Relaxed structures from a DFT study of the etch step (*N)2(*NH)SiF + HF(g) + HF(g) → (*N)2SiF2 + *NH2 + HF(g) (HF breaking the Si-N back bond (to *NH), with a second HF as the proton's relay) on amorphous Si3N4 with 4.3 NH2 and 4.3 NH per nm²

They can include metastable forms, forms that only their symmetry keeps from distorting, and reference structures, such as a clean host or a free molecule. Many lattices were held, and may come from another functional. Learned potentials proposed many of the starting structures, and made any amorphous part.

A slab (3 F, 28 H, 45 N and 31 Si atoms), relaxed in r2SCAN+rVV10 with the first 39 atoms held:
107
Lattice="10.7284 0 0 0.5929 10.8538 0 0 0 25" pbc="T T F"
H 2.188 4.547 6
H 5.754 2.33 6.18
H 10.494 4.261 6.169
H 3.997 7.335 6.398
H 6.981 8.052 6.418
H 3.483 2.948 6.589
H 6.258 10.457 6.727
H 5.228 4.859 6.786
Si 1.007 4.577 6.898
H 1.956 8.568 7.009
H 10.335 1.802 7.179
N 3.734 6.919 7.282
Si 5.192 1.868 7.478
N 3.711 2.662 7.536
N 8.811 6.255 7.483
H 2.967 10.382 7.474
N 5.474 0.144 7.553
H 8.732 0.884 7.606
H 11.187 8.916 7.608
N 0.959 6.191 7.706
Si 7.428 7.49 7.714
N 8.138 0.096 7.828
Si 4.791 5.75 7.882
Si 2.231 7.385 7.867
N 10.335 8.554 8.019
N 1.193 3.546 8.275
Si 10.277 6.88 8.401
N 3.258 10.443 8.433
Si 10.619 2.415 8.501
N 6.178 6.616 8.522
Si 6.697 0.455 8.707
N 6.376 2.136 8.839
Si 2.889 3.427 8.774
Si 9.291 9.658 8.783
Si 8.696 4.95 8.914
N 7.897 8.588 8.904
N 9.094 3.269 8.985
N 3.942 4.813 9.137
N 2.371 7.853 9.543
Si 2.272 0.799 9.613
N 0.55 1.141 9.554
Si 3.478 9.26 9.631
Si 7.495 3.038 9.813
N 9.804 5.953 9.787
N 7.267 4.741 9.878
N 3.085 2.269 10.002
N 4.976 8.633 9.992
Si 6.631 8.924 10.034
Si 6.423 6.205 10.221
N 7.106 10.538 10.341
N 9.649 10.541 10.303
Si 3.914 5.094 10.826
N 3.429 10.564 10.804
Si 10.543 0.252 10.883
Si 1.955 7.066 11.117
N 7.011 7.608 11.1
N 5.005 6.283 11.241
N 2.292 5.333 11.297
N 7.787 2.455 11.432
Si 9.997 5.761 11.459
Si 8.438 10.335 11.5
Si 3.644 2.463 11.63
N 4.654 3.796 11.629
Si 4.708 7.947 11.612
N 0.973 9.667 11.587
N 11.095 7.051 11.766
N 10.478 4.125 11.885
N 3.038 7.995 12.14
N 4.735 1.27 12.216
N 10.501 1.352 12.248
Si 9.437 2.737 12.229
N 8.961 8.876 12.342
Si 4.372 10.699 12.26
Si 6.432 1.735 12.443
Si 1.422 4.273 12.436
Si 10.636 8.58 12.434
H 5.002 4.093 12.535
N 8.637 6.006 12.453
Si 7.909 7.531 12.542
N 2.224 2.721 12.587
N 5.266 9.282 12.587
Si 2.137 9.362 12.841
N 7.379 0.399 12.894
Si 1.296 1.403 13.234
N 2.939 10.834 13.307
H 8.659 5.543 13.365
H 5.747 9.093 13.466
F 6.314 2.76 13.68
H 7.761 10.644 13.676
N 0.854 8.847 13.869
N 9.045 2.864 13.998
N 1.337 4.853 14.044
N 7.091 7.704 14.057
H 8.334 2.185 14.261
H 0.684 5.591 14.3
H 8.767 3.805 14.414
H 6.633 6.857 14.383
H 9.934 2.551 14.484
H 2.213 4.997 14.532
H 0.863 8.19 14.637
N 0.77 1.814 14.833
H 7.771 7.934 14.779
F 8.459 5.118 15.1
F 10.032 6.803 15.141
H 9.331 6.033 15.196
H 1.285 2.576 15.261
H 0.701 1.03 15.472

A slab (1 F, 26 H, 45 N and 31 Si atoms), relaxed in r2SCAN+rVV10 with the first 39 atoms held:
103
Lattice="10.7284 0 0 0.5929 10.8538 0 0 0 25" pbc="T T F"
H 2.188 4.547 6
H 5.754 2.33 6.18
H 10.494 4.261 6.169
H 3.997 7.335 6.398
H 6.981 8.052 6.418
H 3.483 2.948 6.589
H 6.258 10.457 6.727
H 5.228 4.859 6.786
Si 1.007 4.577 6.898
H 1.956 8.568 7.009
H 10.335 1.802 7.179
N 3.734 6.919 7.282
Si 5.192 1.868 7.478
N 3.711 2.662 7.536
N 8.811 6.255 7.483
H 2.967 10.382 7.474
N 5.474 0.144 7.553
H 8.732 0.884 7.606
H 11.187 8.916 7.608
N 0.959 6.191 7.706
Si 7.428 7.49 7.714
N 8.138 0.096 7.828
Si 4.791 5.75 7.882
Si 2.231 7.385 7.867
N 10.335 8.554 8.019
N 1.193 3.546 8.275
Si 10.277 6.88 8.401
N 3.258 10.443 8.433
Si 10.619 2.415 8.501
N 6.178 6.616 8.522
Si 6.697 0.455 8.707
N 6.376 2.136 8.839
Si 2.889 3.427 8.774
Si 9.291 9.658 8.783
Si 8.696 4.95 8.914
N 7.897 8.588 8.904
N 9.094 3.269 8.985
N 3.942 4.813 9.137
N 2.371 7.853 9.543
Si 2.26 0.795 9.619
N 0.539 1.142 9.567
Si 3.483 9.26 9.628
Si 7.496 3.032 9.822
N 9.801 5.961 9.784
N 7.271 4.74 9.888
N 3.079 2.266 10.002
N 4.977 8.626 9.996
Si 6.636 8.917 10.038
Si 6.425 6.2 10.216
N 7.103 10.531 10.345
N 9.644 10.517 10.314
Si 3.919 5.092 10.825
N 3.42 10.555 10.807
Si 10.518 0.274 10.904
Si 1.963 7.066 11.098
N 7.03 7.593 11.1
N 5.011 6.281 11.248
N 2.294 5.342 11.267
N 7.763 2.442 11.433
Si 10.037 5.741 11.447
Si 8.429 10.324 11.512
Si 3.634 2.45 11.634
N 4.63 3.795 11.645
Si 4.7 7.943 11.612
N 0.961 9.688 11.616
N 11.109 7.056 11.745
N 10.531 4.106 11.804
N 3.032 7.989 12.145
N 4.732 1.261 12.21
N 10.454 1.363 12.273
Si 9.414 2.79 12.285
Si 4.365 10.699 12.261
Si 1.451 4.261 12.395
Si 10.638 8.57 12.42
N 8.959 8.857 12.374
Si 6.437 1.726 12.45
N 8.722 6.016 12.5
Si 7.921 7.499 12.542
N 2.205 2.688 12.585
H 4.963 4.085 12.558
N 5.256 9.277 12.587
Si 2.137 9.365 12.844
N 7.367 0.379 12.896
Si 1.244 1.393 13.236
H 8.59 5.296 13.211
N 2.936 10.833 13.317
H 5.762 9.113 13.452
F 6.268 2.72 13.709
H 7.82 10.662 13.719
N 8.954 3.313 13.857
N 1.497 4.986 13.948
N 0.856 8.8 13.875
N 7.034 7.639 14.031
H 1.722 5.963 14.053
H 6.404 6.874 14.252
H 8.228 2.84 14.373
H 9.75 3.518 14.452
H 0.945 8.122 14.62
N 0.739 1.793 14.835
H 1.742 4.428 14.751
H 7.629 7.795 14.836
H 10.582 1.384 15.106
H 1.429 1.568 15.542

A slab (3 F, 28 H, 45 N and 31 Si atoms), relaxed in r2SCAN+rVV10 with the first 39 atoms held:
107
Lattice="10.7284 0 0 0.5929 10.8538 0 0 0 25" pbc="T T F"
H 2.188 4.547 6
H 5.754 2.33 6.18
H 10.494 4.261 6.169
H 3.997 7.335 6.398
H 6.981 8.052 6.418
H 3.483 2.948 6.589
H 6.258 10.457 6.727
H 5.228 4.859 6.786
Si 1.007 4.577 6.898
H 1.956 8.568 7.009
H 10.335 1.802 7.179
N 3.734 6.919 7.282
Si 5.192 1.868 7.478
N 3.711 2.662 7.536
N 8.811 6.255 7.483
H 2.967 10.382 7.474
N 5.474 0.144 7.553
H 8.732 0.884 7.606
H 11.187 8.916 7.608
N 0.959 6.191 7.706
Si 7.428 7.49 7.714
N 8.138 0.096 7.828
Si 4.791 5.75 7.882
Si 2.231 7.385 7.867
N 10.335 8.554 8.019
N 1.193 3.546 8.275
Si 10.277 6.88 8.401
N 3.258 10.443 8.433
Si 10.619 2.415 8.501
N 6.178 6.616 8.522
Si 6.697 0.455 8.707
N 6.376 2.136 8.839
Si 2.889 3.427 8.774
Si 9.291 9.658 8.783
Si 8.696 4.95 8.914
N 7.897 8.588 8.904
N 9.094 3.269 8.985
N 3.942 4.813 9.137
N 2.371 7.853 9.543
Si 2.274 0.798 9.613
N 0.553 1.144 9.554
Si 3.481 9.259 9.63
Si 7.494 3.039 9.813
N 9.8 5.953 9.789
N 7.269 4.742 9.883
N 3.092 2.267 9.996
N 4.978 8.629 9.991
Si 6.635 8.921 10.039
Si 6.421 6.205 10.22
N 7.105 10.538 10.341
N 9.648 10.546 10.3
Si 3.917 5.094 10.827
N 3.434 10.564 10.803
Si 10.542 0.256 10.878
Si 1.957 7.072 11.116
N 7.02 7.6 11.102
N 5.005 6.285 11.244
N 2.301 5.34 11.313
N 7.781 2.458 11.433
Si 10.001 5.77 11.462
Si 8.438 10.342 11.5
Si 3.643 2.462 11.625
N 4.656 3.794 11.626
Si 4.705 7.949 11.613
N 0.98 9.673 11.575
N 11.094 7.067 11.743
N 10.476 4.124 11.883
N 3.037 7.999 12.144
N 4.733 1.272 12.22
N 10.491 1.352 12.245
Si 9.431 2.74 12.223
N 8.959 8.884 12.334
Si 4.371 10.7 12.262
Si 6.43 1.732 12.444
Si 1.42 4.279 12.433
Si 10.632 8.592 12.417
H 4.999 4.09 12.534
N 8.668 6.028 12.499
Si 7.908 7.54 12.55
N 2.214 2.718 12.564
N 5.262 9.284 12.587
Si 2.133 9.367 12.84
N 7.382 0.402 12.894
Si 1.292 1.406 13.223
N 2.935 10.838 13.306
H 8.859 5.662 13.442
H 5.797 9.113 13.44
F 6.313 2.757 13.687
H 7.8 10.655 13.69
N 0.841 8.86 13.855
N 9.058 2.904 14
N 1.329 4.91 14.015
N 7.074 7.743 14.05
H 8.225 2.405 14.298
H 6.465 6.979 14.327
H 9.024 3.882 14.389
H 0.441 5.207 14.412
H 2.102 5.43 14.405
H 9.9 2.462 14.479
H 0.804 8.272 14.676
N 0.764 1.835 14.819
H 7.755 7.873 14.801
F 9.344 5.249 15.071
H 1.271 2.618 15.22
H 9.48 6.531 15.407
H 0.726 1.065 15.477
F 9.588 7.524 15.549

A slab (1 F, 26 H, 45 N and 31 Si atoms), relaxed in r2SCAN+rVV10 with the first 39 atoms held:
103
Lattice="10.7284 0 0 0.5929 10.8538 0 0 0 25" pbc="T T F"
H 2.188 4.547 6
H 5.754 2.33 6.18
H 10.494 4.261 6.169
H 3.997 7.335 6.398
H 6.981 8.052 6.418
H 3.483 2.948 6.589
H 6.258 10.457 6.727
H 5.228 4.859 6.786
Si 1.007 4.577 6.898
H 1.956 8.568 7.009
H 10.335 1.802 7.179
N 3.734 6.919 7.282
Si 5.192 1.868 7.478
N 3.711 2.662 7.536
N 8.811 6.255 7.483
H 2.967 10.382 7.474
N 5.474 0.144 7.553
H 8.732 0.884 7.606
H 11.187 8.916 7.608
N 0.959 6.191 7.706
Si 7.428 7.49 7.714
N 8.138 0.096 7.828
Si 4.791 5.75 7.882
Si 2.231 7.385 7.867
N 10.335 8.554 8.019
N 1.193 3.546 8.275
Si 10.277 6.88 8.401
N 3.258 10.443 8.433
Si 10.619 2.415 8.501
N 6.178 6.616 8.522
Si 6.697 0.455 8.707
N 6.376 2.136 8.839
Si 2.889 3.427 8.774
Si 9.291 9.658 8.783
Si 8.696 4.95 8.914
N 7.897 8.588 8.904
N 9.094 3.269 8.985
N 3.942 4.813 9.137
N 2.371 7.853 9.543
Si 2.26 0.795 9.619
N 0.538 1.141 9.567
Si 3.483 9.26 9.628
Si 7.495 3.032 9.822
N 9.802 5.96 9.783
N 7.272 4.74 9.888
N 3.079 2.266 10.002
N 4.977 8.626 9.997
Si 6.636 8.917 10.038
Si 6.425 6.201 10.217
N 7.103 10.532 10.345
N 9.644 10.517 10.315
Si 3.919 5.092 10.826
N 3.42 10.555 10.807
Si 10.517 0.276 10.905
Si 1.963 7.066 11.097
N 7.03 7.593 11.101
N 5.011 6.281 11.247
N 2.294 5.343 11.267
N 7.762 2.441 11.432
Si 10.038 5.742 11.446
Si 8.43 10.323 11.512
Si 3.633 2.45 11.635
N 4.631 3.794 11.645
Si 4.7 7.944 11.614
N 0.96 9.691 11.619
N 11.108 7.058 11.739
N 10.531 4.105 11.802
N 3.031 7.989 12.146
N 4.731 1.261 12.21
N 10.452 1.365 12.274
Si 9.413 2.791 12.284
Si 4.363 10.699 12.263
Si 6.436 1.724 12.449
Si 1.449 4.261 12.393
Si 10.638 8.569 12.419
N 8.96 8.856 12.373
N 8.725 6.018 12.499
Si 7.922 7.498 12.541
N 2.205 2.689 12.586
H 4.965 4.085 12.557
N 5.256 9.277 12.588
Si 2.136 9.365 12.847
N 7.366 0.378 12.896
Si 1.243 1.394 13.237
H 8.587 5.291 13.204
N 2.935 10.833 13.318
H 5.767 9.116 13.452
F 6.267 2.719 13.709
H 7.819 10.662 13.719
N 8.946 3.324 13.851
N 1.479 5.003 13.945
N 0.856 8.793 13.876
H 1.794 5.958 14.025
N 7.035 7.638 14.031
H 6.396 6.879 14.242
H 8.218 2.858 14.37
H 9.737 3.546 14.446
H 0.947 8.103 14.608
H 1.739 4.442 14.741
N 0.73 1.801 14.83
H 7.638 7.766 14.837
H 10.568 1.398 15.095
H 1.41 1.593 15.552

A slab (3 F, 28 H, 45 N and 31 Si atoms), relaxed in r2SCAN+rVV10 with the first 39 atoms held:
107
Lattice="10.7284 0 0 0.5929 10.8538 0 0 0 25" pbc="T T F"
H 2.188 4.547 6
H 5.754 2.33 6.18
H 10.494 4.261 6.169
H 3.997 7.335 6.398
H 6.981 8.052 6.418
H 3.483 2.948 6.589
H 6.258 10.457 6.727
H 5.228 4.859 6.786
Si 1.007 4.577 6.898
H 1.956 8.568 7.009
H 10.335 1.802 7.179
N 3.734 6.919 7.282
Si 5.192 1.868 7.478
N 3.711 2.662 7.536
N 8.811 6.255 7.483
H 2.967 10.382 7.474
N 5.474 0.144 7.553
H 8.732 0.884 7.606
H 11.187 8.916 7.608
N 0.959 6.191 7.706
Si 7.428 7.49 7.714
N 8.138 0.096 7.828
Si 4.791 5.75 7.882
Si 2.231 7.385 7.867
N 10.335 8.554 8.019
N 1.193 3.546 8.275
Si 10.277 6.88 8.401
N 3.258 10.443 8.433
Si 10.619 2.415 8.501
N 6.178 6.616 8.522
Si 6.697 0.455 8.707
N 6.376 2.136 8.839
Si 2.889 3.427 8.774
Si 9.291 9.658 8.783
Si 8.696 4.95 8.914
N 7.897 8.588 8.904
N 9.094 3.269 8.985
N 3.942 4.813 9.137
N 2.371 7.853 9.543
Si 2.272 0.799 9.614
N 0.55 1.141 9.554
Si 3.478 9.26 9.631
Si 7.496 3.038 9.812
N 9.805 5.954 9.787
N 7.267 4.741 9.878
N 3.084 2.27 10.003
N 4.976 8.633 9.993
Si 6.632 8.924 10.034
Si 6.423 6.205 10.22
N 7.106 10.538 10.341
N 9.649 10.541 10.303
Si 3.914 5.094 10.826
N 3.43 10.564 10.804
Si 10.543 0.251 10.882
Si 1.955 7.066 11.117
N 7.012 7.608 11.1
N 5.005 6.283 11.241
N 2.292 5.334 11.296
N 7.787 2.455 11.432
Si 9.998 5.761 11.459
Si 8.438 10.335 11.501
Si 3.645 2.463 11.631
N 4.653 3.797 11.63
Si 4.708 7.947 11.613
N 0.973 9.667 11.587
N 11.095 7.05 11.769
N 10.479 4.125 11.883
N 3.038 7.995 12.141
N 4.736 1.271 12.216
N 10.5 1.351 12.247
Si 9.438 2.738 12.227
N 8.961 8.875 12.343
Si 4.373 10.699 12.26
Si 6.434 1.735 12.444
Si 1.424 4.274 12.436
Si 10.636 8.58 12.435
H 5.004 4.095 12.535
N 8.637 6.005 12.451
Si 7.909 7.529 12.542
N 2.224 2.721 12.589
N 5.267 9.283 12.587
Si 2.137 9.363 12.841
N 7.381 0.399 12.895
Si 1.295 1.404 13.233
N 2.94 10.835 13.306
H 8.661 5.543 13.364
H 5.741 9.091 13.47
F 6.316 2.759 13.681
H 7.762 10.642 13.675
N 0.854 8.85 13.87
N 9.047 2.87 13.996
N 1.342 4.858 14.042
N 7.092 7.698 14.058
H 8.34 2.188 14.263
H 0.693 5.598 14.3
H 8.765 3.811 14.408
H 6.65 6.844 14.389
H 9.939 2.563 14.481
H 2.221 5.001 14.525
H 0.864 8.193 14.638
N 0.764 1.815 14.832
H 7.768 7.944 14.778
F 8.461 5.123 15.101
F 10.039 6.803 15.138
H 9.335 6.034 15.193
H 1.295 2.558 15.271
H 0.676 1.025 15.462

A slab (1 F, 26 H, 45 N and 31 Si atoms), relaxed in r2SCAN+rVV10 with the first 39 atoms held:
103
Lattice="10.7284 0 0 0.5929 10.8538 0 0 0 25" pbc="T T F"
H 2.188 4.547 6
H 5.754 2.33 6.18
H 10.494 4.261 6.169
H 3.997 7.335 6.398
H 6.981 8.052 6.418
H 3.483 2.948 6.589
H 6.258 10.457 6.727
H 5.228 4.859 6.786
Si 1.007 4.577 6.898
H 1.956 8.568 7.009
H 10.335 1.802 7.179
N 3.734 6.919 7.282
Si 5.192 1.868 7.478
N 3.711 2.662 7.536
N 8.811 6.255 7.483
H 2.967 10.382 7.474
N 5.474 0.144 7.553
H 8.732 0.884 7.606
H 11.187 8.916 7.608
N 0.959 6.191 7.706
Si 7.428 7.49 7.714
N 8.138 0.096 7.828
Si 4.791 5.75 7.882
Si 2.231 7.385 7.867
N 10.335 8.554 8.019
N 1.193 3.546 8.275
Si 10.277 6.88 8.401
N 3.258 10.443 8.433
Si 10.619 2.415 8.501
N 6.178 6.616 8.522
Si 6.697 0.455 8.707
N 6.376 2.136 8.839
Si 2.889 3.427 8.774
Si 9.291 9.658 8.783
Si 8.696 4.95 8.914
N 7.897 8.588 8.904
N 9.094 3.269 8.985
N 3.942 4.813 9.137
N 2.371 7.853 9.543
Si 2.26 0.795 9.619
N 0.539 1.142 9.567
Si 3.483 9.26 9.628
Si 7.495 3.032 9.822
N 9.802 5.959 9.783
N 7.271 4.74 9.888
N 3.079 2.266 10.002
N 4.977 8.626 9.998
Si 6.636 8.916 10.039
Si 6.425 6.201 10.217
N 7.103 10.531 10.345
N 9.644 10.519 10.314
Si 3.919 5.093 10.825
N 3.42 10.555 10.807
Si 10.517 0.276 10.904
Si 1.961 7.067 11.096
N 7.031 7.592 11.101
N 5.011 6.281 11.248
N 2.293 5.343 11.265
N 7.762 2.443 11.433
Si 10.038 5.741 11.447
Si 8.429 10.325 11.511
Si 3.634 2.451 11.634
N 4.63 3.795 11.645
Si 4.698 7.943 11.614
N 0.96 9.69 11.617
N 11.107 7.059 11.739
N 10.531 4.105 11.808
N 3.03 7.987 12.147
N 4.731 1.261 12.21
N 10.453 1.364 12.274
Si 9.413 2.79 12.287
Si 4.363 10.699 12.262
Si 6.436 1.725 12.449
Si 1.452 4.263 12.394
Si 10.637 8.57 12.418
N 8.959 8.858 12.373
N 8.721 6.015 12.498
Si 7.923 7.499 12.542
N 2.205 2.689 12.585
H 4.963 4.086 12.558
N 5.255 9.277 12.588
Si 2.135 9.365 12.846
N 7.367 0.38 12.896
Si 1.244 1.395 13.236
H 8.599 5.298 13.215
N 2.934 10.833 13.318
H 5.757 9.11 13.455
F 6.265 2.72 13.709
H 7.819 10.663 13.718
N 8.947 3.314 13.857
N 1.503 5.017 13.936
N 0.855 8.794 13.875
H 1.824 5.97 14.013
N 7.043 7.643 14.034
H 6.442 6.862 14.279
H 8.209 2.848 14.364
H 9.744 3.492 14.46
H 0.947 8.101 14.605
N 0.732 1.808 14.828
H 1.705 4.464 14.754
H 7.64 7.838 14.83
H 10.591 1.372 15.109
H 1.429 1.628 15.542

A slab (3 F, 28 H, 45 N and 31 Si atoms), relaxed in r2SCAN+rVV10 with the first 39 atoms held:
107
Lattice="10.7284 0 0 0.5929 10.8538 0 0 0 25" pbc="T T F"
H 2.188 4.547 6
H 5.754 2.33 6.18
H 10.494 4.261 6.169
H 3.997 7.335 6.398
H 6.981 8.052 6.418
H 3.483 2.948 6.589
H 6.258 10.457 6.727
H 5.228 4.859 6.786
Si 1.007 4.577 6.898
H 1.956 8.568 7.009
H 10.335 1.802 7.179
N 3.734 6.919 7.282
Si 5.192 1.868 7.478
N 3.711 2.662 7.536
N 8.811 6.255 7.483
H 2.967 10.382 7.474
N 5.474 0.144 7.553
H 8.732 0.884 7.606
H 11.187 8.916 7.608
N 0.959 6.191 7.706
Si 7.428 7.49 7.714
N 8.138 0.096 7.828
Si 4.791 5.75 7.882
Si 2.231 7.385 7.867
N 10.335 8.554 8.019
N 1.193 3.546 8.275
Si 10.277 6.88 8.401
N 3.258 10.443 8.433
Si 10.619 2.415 8.501
N 6.178 6.616 8.522
Si 6.697 0.455 8.707
N 6.376 2.136 8.839
Si 2.889 3.427 8.774
Si 9.291 9.658 8.783
Si 8.696 4.95 8.914
N 7.897 8.588 8.904
N 9.094 3.269 8.985
N 3.942 4.813 9.137
N 2.371 7.853 9.543
Si 2.261 0.793 9.622
N 0.54 1.147 9.566
Si 3.486 9.257 9.626
Si 7.493 3.035 9.829
N 9.804 5.946 9.779
N 7.27 4.744 9.883
N 3.073 2.268 10.008
N 4.978 8.62 9.994
Si 6.634 8.919 10.04
Si 6.43 6.205 10.22
N 7.098 10.536 10.35
N 9.64 10.525 10.308
Si 3.933 5.081 10.825
N 3.42 10.549 10.808
Si 10.504 0.298 10.896
Si 1.978 7.049 11.084
N 7.017 7.604 11.117
N 5.016 6.274 11.249
N 2.315 5.333 11.277
N 7.753 2.465 11.444
Si 10.036 5.746 11.446
Si 8.424 10.314 11.511
Si 3.63 2.448 11.642
N 4.637 3.784 11.648
Si 4.716 7.937 11.618
N 0.96 9.719 11.615
N 11.11 7.072 11.668
N 10.531 4.122 11.855
N 3.031 7.982 12.134
N 4.727 1.256 12.205
N 10.442 1.378 12.275
Si 9.398 2.809 12.31
Si 10.643 8.56 12.336
N 8.982 8.852 12.333
Si 4.369 10.694 12.265
Si 1.451 4.29 12.417
Si 6.434 1.707 12.457
N 8.716 6.024 12.49
N 2.199 2.697 12.601
H 4.994 4.072 12.552
Si 7.933 7.515 12.556
N 5.233 9.268 12.605
Si 2.148 9.357 12.81
N 7.301 0.314 12.884
Si 1.244 1.39 13.216
H 8.599 5.315 13.214
N 2.922 10.827 13.31
H 5.844 9.143 13.407
F 6.259 2.679 13.73
H 7.722 0.098 13.781
N 8.911 3.302 13.868
N 1.486 5.164 13.89
N 0.849 8.734 13.853
H 2.368 5.612 14.106
N 7.109 7.705 14.056
H 8.128 2.895 14.353
H 1.003 7.885 14.393
H 9.606 3.626 14.534
H 6.621 6.915 14.457
H 10.726 9.693 14.624
H 1.074 4.772 14.734
H 7.649 8.169 14.777
N 0.737 1.62 14.886
H 10.635 1.042 15.064
F 10.071 10.344 15.068
H 1.467 1.253 15.494
H 0.418 2.87 15.522
F 10.874 3.754 15.988
